First-principles data

Within r2SCAN, Bi substituting for Ti in L12 TiCo3 (space group Pm-3m) (1 in 8) (remark: doubtful) is found to have a density of states within about 0.4 eV of the Fermi level of 0.831 states/eV per atom, a spin polarisation near the Fermi level of -72.80 %, a net spin moment of the cell of 24.38 μB and a largest spin moment on one atom of 1.383 μB.

Within PBEsol, InGa3Sb2Bi2 (space group C2) is found to have a density of states within about 0.4 eV of the Fermi level of 0.073 states/eV per atom and an energy of mixing from In2SbBi and Ga2SbBi in the I-42d structure of 5.684 meV/atom.

Within r2SCAN, Ga replacing Al in LuAuAl (space group P31m) (1 in every 9 substituted) is found to have a density of states within about 0.4 eV of the Fermi level of 0.451 states/eV per atom.

Ca20PbSb11 (space group Amm2) was studied in PBEsol, where its density of states within about 0.4 eV of the Fermi level equals 0.326 states/eV per atom.

B substituting for N in Ta2CN (space group Cmc21) (1 in 8) was studied in r2SCAN-L, where its density of states within about 0.4 eV of the Fermi level equals 0.599 states/eV per atom.

Within r2SCAN, In3Te2S2 (space group P-1) is found to have a density of states within about 0.4 eV of the Fermi level of 0.235 states/eV per atom.

Within PBEsol, Ga substituting for Fe in a sheet of Fe2NiTe2 (1 in 8) is found to have a density of states within about 0.4 eV of the Fermi level of 0.812 states/eV per atom, a spin polarisation near the Fermi level of -26.88 % and a largest spin moment on one atom of 2.383 μB.

LaGa6 (space group P4/nbm) was studied in LDA, where its density of states within about 0.4 eV of the Fermi level equals 0.245 states/eV per atom.

Within LDA, Pt5Cu3 (space group R-3m) is found to have a density of states within about 0.4 eV of the Fermi level of 0.770 states/eV per atom.

Nb replacing Ti in Hf3TiAl8 (space group R3m) (1 in every 4 substituted) was studied in HSE06, where its density of states within about 0.4 eV of the Fermi level equals 0.307 states/eV per atom.

Fe5Co3Ni2 (space group C2/m) was studied in r2SCAN, where its density of states within about 0.4 eV of the Fermi level equals 0.665 states/eV per atom, its spin polarisation near the Fermi level equals -59.67 % and its largest spin moment on one atom equals 3.042 μB.

Within PBEsol, Cr substituting for Nb in NbFeIr2 (space group P4/mmm) (1 in 8) (remark: doubtful) is found to have a density of states within about 0.4 eV of the Fermi level of 0.793 states/eV per atom, a spin polarisation near the Fermi level of -31.13 %, a net spin moment of the cell of 7.269 μB and a largest spin moment on one atom of 1.357 μB.

Au replacing Pt (site 2 of 3) in tetragonal Pt3Al (space group P4/mbm) (1 in every 24 substituted) was studied in r2SCAN+SOC, where its density of states within about 0.4 eV of the Fermi level equals 0.488 states/eV per atom.

The neutral Sc vacancy (12-fold site) in Sc5InAl2 (space group I4/mcm) (32-site supercell) was studied in r2SCAN+SOC, where its density of states within about 0.4 eV of the Fermi level equals 0.970 states/eV per atom.

Within optPBE-vdW, Zn substituting for Ge in Nb2BGe (space group P63/mmc) (1 in 8) is found to have a density of states within about 0.4 eV of the Fermi level of 0.471 states/eV per atom.

A neutral Bi-on-Y antisite (site 1 of 2) in Y8Sn5Bi (space group I-4) (28-atom cell) was studied in LDA, where its density of states within about 0.4 eV of the Fermi level equals 0.541 states/eV per atom.